Computed values

Within HSE06 hybrid DFT, As on Si's site next to a vacancy of Si in diamond cubic Si (space group Fd-3m) (charge 0, spin 1/2, about Cs symmetry) is found to have a total spin-up minus spin-down population of the As atoms of 0.01 electrons and a total spin-up minus spin-down population of the Si atoms of 0.99 electrons.
Within HSE06-D3(BJ)//r²SCAN+rVV10, the reaction O-H* + MoCl5 → O-MoCl4* + HCl at a full inhibitor layer of pivalic acid (bound by tBuCOOH + OH* → C5H9O2* + H2O; 3.6 per nm²), less one molecule per cell, on amorphous Al2O3 with 7.2 OH per nm² (1.11 nm² cell) (remark: not checked against measurements; one patch of a glass that a learned potential made; the slab has a lower form) is found to have an overall reaction energy, separated reactants to separated products of -0.01 eV.
Within HSE06 on r²SCAN geometries, an In atom (neighbours O at 2.03, 2.08, 2.10 and 2.44 Å; H at 1.78 Å; nearest metal Zn at 2.90 Å; 1.78 Å from the defect) at an O vacancy holding one H (charge +1; as H on metal; the missing O was bonded to 1 In, 1 Ga and 1 Zn; nearest metals Zn at 1.8 Å, Ga at 2.2 Å, In at 2.2 Å, Ga at 3.2 Å and Zn at 3.7 Å) in reduced-density amorphous InGaZnO<sub>4</sub> (ρ = 4.75 g cm⁻³) (remark: such values missed their lab check, which had only other elements; a learned potential made the glass) is found to have a ¹¹⁵In NQCC (C_Q) of -245 MHz and an asymmetry parameter of the nuclear quadrupole interaction of 0.52.
SiH4 adsorbed on Si0.5Ge0.5(100), with OH on each dimer's Si and H on its Ge, on alternate sides of the row (coverage 0.82 per nm², intact) was studied in r²SCAN+rVV10 (remark: one random arrangement of the alloy), where its net QTAIM charge of the adsorbate equals 0.01 e and its change in vacuum level on adsorption equals 0.05 eV.
The reaction 1/2 Cl2(g) → Cl(surface) on initially bare Cu(100), after adsorbing 3.9 Cl per nm² (1.01 nm² cell) was studied in r²SCAN+rVV10 (remark: this method missed its lab check), where its mean reaction energy between zero coverage and this coverage equals -2.50 eV and its ΔE<sub>r</sub> averaged over the coverage interval starting at 1.0 nm⁻² and ending at this coverage equals -2.50 eV.
Within HSE06 hybrid DFT, extra Ag atom at an interstitial site near the amorphous HfO<sub>2</sub>/amorphous In<sub>3</sub>GaZn<sub>2</sub>O<sub>8</sub> interface (0.5 Å into the amorphous In3GaZn2O8 from interface 2, bonded to 4 O at charge +3, bonded to 3 O + 1 Zn at charge +1) (remark: one site in one model; includes a wider rearrangement of the stack; this method missed its lab check) is found to have an effective electron correlation energy, U_eff, of the defect in charge state +2 of 0.17 eV.
Within harmonic transition-state theory on RPBE//rev-vdW-DF2, SiH<sub>2</sub>CH<sub>2</sub>CHCH<sub>2</sub>* → CH<sub>2</sub>CHCH<sub>2</sub>* + SiH<sub>2</sub>* on Si-terminated CoSi<sub>2</sub>(111) is found to have a 200 °C forward rate constant, log10(k/s⁻¹) of 11.3, a 300 °C forward rate constant, log10(k/s⁻¹) of 11.8, a 400 °C forward rate constant, log10(k/s⁻¹) of 12.1 and a log₁₀(k_−1/s⁻¹), reverse step, per site with θ = 1 for each reacting adsorbate, T = 300 °C of 10.6.
a single Zr vacancy in amorphous Ni<sub>50</sub>Zr<sub>50</sub> (unweighted average over sites) was studied in r2SCAN meta-GGA (remark: not checked against measurements; a learned potential made the glass; only 2 sites gave a value; sites were chosen for an easy hop of the host's atom), where its Zr–vacancy exchange barrier for a neighbouring Zr atom equals 0.15 eV.
chlorine interstitial (Cl_i) in a-In-Ga-Zn-O with In:Ga:Zn = 4:1:1 (average over sites, Fermi energy at the conduction band bottom, with respect to ½Cl<sub>2</sub>) was studied in r2SCAN meta-GGA (remark: a learned potential made the glass; not checked against measurements), where its formation energy in charge state -1 equals -0.51 eV.
the sixth transition state in the aqueous cleavage of the Si-N bond of Si(NH2)3-NHSi(NH2)3 (a cluster model of silicon nitride) by acid hydrolysis with H3O⁺ (3 further explicit waters, etchant at 1 mol/L, associative path; at this point: Si-N breaks) was studied in B3LYP-D4/C-PCM, where its Si–N distance to the leaving group equals 2.931 angstrom and its imaginary-mode frequency ν<sub>i</sub> (magnitude) equals 63 cm-1.
S substituting for Al at the metastable form of the coincidence interface of IrAl(110) with O-terminated α-quartz SiO2(0001) (areal solute density 1/1.27 nm⁻², commensurate 10:6 surface cells, θ = 0°, ε(SiO<sub>2</sub>) = 1.4%, -0.6%) was studied in r2SCAN meta-GGA (remark: not checked against measurements; an idealized interface, with no sites tried inside the SiO2; the partner has distorted; the clean interface may be only metastable; the host has moments that may be an artifact; the conductor would break within itself first; the fracture surfaces are metastable; the bare oxygen-rich face may have a lower form), where its free-surface segregation energy from a substitutional site in bulk IrAl (negative if bound), solute on the IrAl fracture surface equals -6.27 eV.
Within RPBE//rev-vdW-DF2, MoO2(NH)Cl adsorbed on Mo/N-terminated β-Mo2N(001) (remark: the same calculation in rev-vdW-DF2 missed its lab check; the program warned about an electronic state) is found to have a ΔE<sub>f</sub> (vs. Mo(s), HCl(g), NH<sub>3</sub>(g), H<sub>2</sub>O(g), H<sub>2</sub>(g)) of -2.95 eV.
Within r²SCAN ΔSCF on r²SCAN+rVV10 geometries, a surface N atom (bonded to 2 Si, and to Hf of the adsorbate; 1.4 Å below the adsorbate-free surface's top heavy atom) beside the adsorbed product of the step N-H* + HfCl4 → N-HfCl3* + HCl on β-Si<sub>3</sub>N<sub>4</sub> (0001) with surface densities of 6.0 nm⁻² for NH<sub>2</sub> and 6.0 nm⁻² for NH (surface coverage 0.67 nm⁻²) (remark: its lab check passed, but had no case like this; the product may have lower forms) is found to have a N 1s core-level binding energy (CLBE, from the surface's pre-adsorption vacuum level, aligned to one measured peak) of 399.90 eV, a N 1s relative binding energy (substrate line set to zero) of -0.52 eV, an initial-state component of the N 1s binding energy shift with respect to the substrate line of -0.34 eV and a N 1s final-state shift vs. the substrate line of -0.18 eV.
Within r²SCAN+rVV10//rev-vdW-DF2, the reaction CHCCHCHC* → CCHCHC* + CH* on Co(0001) (remark: the same calculation in rev-vdW-DF2 missed its lab check; its magnetic state may differ from rev-vdW-DF2's) is found to have an activation barrier relative to the adsorbed reactant of 1.39 eV.
Within r²SCAN+rVV10//rev-vdW-DF2, Al(C<sub>2</sub>H<sub>5</sub>)<sub>3</sub>* → Al(C<sub>2</sub>H<sub>5</sub>)<sub>2</sub>* + C<sub>2</sub>H<sub>5</sub>* on Al-terminated Al<sub>3</sub>Ta(110) (remark: this method puts whole depositions too far uphill) is found to have an energy of reaction with all species adsorbed separately of 0.28 eV.
Within r2SCAN meta-GGA, a F<sub>O</sub>-V<sub>N</sub> pair in sinoite (N<sub>2</sub>OSi<sub>2</sub>) (charge -2, atom: F with 1 Si at 1.71 Å, part of the defect) is found to have a F Bader charge q (ground state) of -0.89 e.
Within transition-state theory on r²SCAN+rVV10, the reaction PhNMe2 → C8H10N* + H* (by C-H scission; PhNMe2 = N,N-dimethylaniline) on clean (0001) facet of Ru (supercell area 1.01 nm², p<sub>gas</sub> = 10 Pa) (remark: this method missed its lab check on sticking probabilities; assumes that the H is carried off) is found to have a log10(r<sub>net</sub> / s⁻¹) per site at 150 °C, competing reactions neglected of 4.3, a log10(r<sub>net</sub> / s⁻¹) per site at 250 °C, competing reactions neglected of 4.3, a log10(r<sub>net</sub> / s⁻¹) per site at 350 °C, competing reactions neglected of 4.3 and a log10(r<sub>net</sub> / s⁻¹) per site at 450 °C, competing reactions neglected of 4.3.
the gas-phase ion-pair formation e⁻ + BCl3(NCMe) → BCl2(NCMe)⁺ + Cl⁻ + e⁻ (NCMe: acetonitrile) was studied in B2GP-PLYP-D3(BJ)//ωB97X-D3(BJ) (remark: not checked against measurements), where its thermodynamic threshold (T = 0 K) equals 6.43 eV.
Within binary-encounter-Bethe (BEB) theory on Hartree-Fock orbitals with an ωB97M-V threshold, gaseous GaH2(NH3) (name: amminedihydridogallium) (remark: not checked against measurements) is found to have a peak electron-impact total ionization cross section (TICS) of 7.48 Å² and an electron energy at the peak of the ionisation cross section of 66 eV.
the reaction C<sub>10</sub>H<sub>9</sub>N<sub>2</sub>⁺(aq) ⇌ C<sub>10</sub>H<sub>8</sub>N<sub>2</sub>(aq) + H⁺(aq) (ligand, in any protonation state: 2,2′-bipyridine) was studied in DLPNO-CCSD(T)/CBS//B3LYP-D4 plus ωB97M-V/SMD solvation with no outer waters and a literature proton hydration energy (remark: the same calculation in ωB97M-V/SMD missed its lab check; the method's mean absolute error on like measurements is 3.2 log units), where its negative base-10 logarithm of the acid dissociation constant at 25 °C equals 5.7.
Heusler Ni<sub>2</sub>ScSn (space group Fm-3m) (relaxed using the r2SCAN functional) was studied in LAK, where its specific Sharvin conductance, (001) plane equals 0.498 ×10¹⁵ S/m², its specific Sharvin conductance, (110) plane equals 0.562 ×10¹⁵ S/m² and its specific Sharvin conductance, (111) plane equals 0.594 ×10¹⁵ S/m².
AlNi<sub>2</sub>Sc (space group Fm-3m) was studied in LAK (remark: not checked against measurements), where its Fermi surface area (both spin channels included) equals 33.7 Å⁻², its average Fermi velocity equals 5.16 ×10⁵ m/s and its density of states at the Fermi level equals 0.556 states/(eV atom).
Within r2SCAN meta-GGA, N<sub>i</sub> in AlNb<sub>3</sub> (space group Pm-3n) (remark: the lattice has imaginary phonons in one or more functionals; may depend on the cell's size) is found to have a defect relaxation volume (216-site supercell) of 9.0 Å^3, a minimum interatomic distance between the defect atom and Al of 1.88 angstrom and a Bader charge of the N defect atom of -1.87 e.
Within ωB97M-V//ωB97X-D3(BJ), the gas-phase electron-impact dissociative ionization MoO<sub>2</sub>ClBr + e⁻ → O⁺ + MoOClBr + 2e⁻ (remark: not checked against measurements) is found to have a thermodynamic threshold (T = 0 K) of 19.51 eV.
the reaction SiCl3I* → SiCl2I* + Cl* on Si-terminated tetragonal MoSi2(112) was studied in rev-vdW-DF2 (remark: this method missed its lab check), where its activation barrier relative to the adsorbed reactant equals 0.61 eV and its E<sub>TS</sub> relative to the gas-phase reactant equals 0.08 eV.
Ti on Al's site in Al7BN8 (space group Cm) (an ordered alloy, on the 4b site with 4 N neighbours at a mean 1.90 Å, in the growth that favours it most, with chemical potentials relative to the elements of -1.89 eV for Ti and -1.25 eV for Al) was studied in r²SCAN with HSE06 band edges (remark: the host itself is unstable; the chemical potentials are unsure; an unsure finite-size correction; not checked against measurements), where its E<sub>form</sub> at the VBM (q = -4) equals 21.65 eV.
Within r²SCAN-D4/SMD//B3LYP-D4 with 12 explicit outer waters, the reaction of [CoF<sub>2</sub>(H<sub>2</sub>O)<sub>4</sub>]⁺ with F⁻ in water to give dissolved [CoF<sub>3</sub>(H<sub>2</sub>O)<sub>3</sub>] and H<sub>2</sub>O (remark: the same calculation in ωB97M-V/SMD missed its lab check; the method's mean absolute error on like measurements is 1.9 log units) is found to have a log₁₀ K<sub>bind</sub> (25 °C) of 2.0.
Within HSE06 hybrid DFT, near-interfacial V_O in an amorphous Al<sub>2</sub>O<sub>3</sub>/InGa<sub>3</sub>Zn<sub>2</sub>O<sub>8</sub> bilayer, both layers amorphous (site with 1 Al, 1 Ga and 1 Zn neighbors in amorphous InGa<sub>3</sub>Zn<sub>2</sub>O<sub>8</sub>, 0.3 Å away from interface 1) (remark: one site in one model; one charge is only metastable; the glass itself may hold the carrier; includes a wider rearrangement of the stack; not converged with the cell's size; a lower structure may be missing; this method missed its lab check) is found to have a +2/0 CTL referenced to the VBM of amorphous Al<sub>2</sub>O<sub>3</sub> of 2.66 eV and an E<sub>C</sub> − E<sub>t</sub> (+2/0, a-Al<sub>2</sub>O<sub>3</sub>) of 2.78 eV.
Within r2SCAN meta-GGA, monoclinic β-Ga<sub>2</sub>O<sub>3</sub> (C2/m) with 5.56% of the O atoms replaced by H (3.2×10²¹ cm⁻³) (periodic array of neutral dopants, site beside 3 Ga (1 of them tetrahedral), at the undoped r2SCAN lattice, site symmetry m) (remark: not checked against measurements; another form is close in energy, and other methods may prefer it) is found to have an average first-shell distance around hydrogen of 1.973 angstrom, a shortest nearest-neighbour bond length at the hydrogen atom of 1.682 angstrom, a longest first-neighbour distance around the hydrogen atom of 2.119 angstrom, an off-centre displacement of hydrogen of 0.12 angstrom, an average first-shell distance around the replaced atom in the undoped lattice of 1.909 angstrom and a mean linear eigenstrain of the cell of 0.454 %.
the gas-phase dissociative electron attachment e⁻ + HfCpCl → HfCl⁻ + Cp was studied in ωB97M-V//ωB97X-D3(BJ) (remark: not checked against measurements; a ground state's spin is unsure; spin-contaminated), where its thermodynamic threshold (T = 0 K) equals 4.30 eV.
Within PBEsol on HSE06 geometries, a V<sub>Ge</sub>-H<sub>i</sub> pair in argutite (GeO<sub>2</sub>) (charge -2, spin 1/2, about Cs symmetry, nucleus: Ge with 6 O at 1.77 to 1.96 Å, 4.34 Å from the atom with the most spin) is found to have a nuclear quadrupole coupling constant C<sub>Q</sub> of ⁷³Ge of 19.7 MHz and a Voronoi spin population of the atom of -0.001 electrons.
Within B2GP-PLYP-D3(BJ)//ωB97X-D3(BJ), the gas-phase dissociative ionization e⁻ + InH3(NCMe) → InH3⁺ (as loosely held pieces) + MeCN + 2 e⁻ (NCMe: acetonitrile) (remark: not checked against measurements) is found to have a thermodynamic threshold (T = 0 K) of 10.04 eV.